Computed values

Crystal  Symmetry  Theory  Remark  C11 [GPa]  C12 [GPa]  C13 [GPa]  C33 [GPa]  C44 [GPa]
Sc3Ga  I4/mmm  HSE06  doubtful: the cell is unstable against strain in DFT  54.80  122.2  26.60  158.9  48.54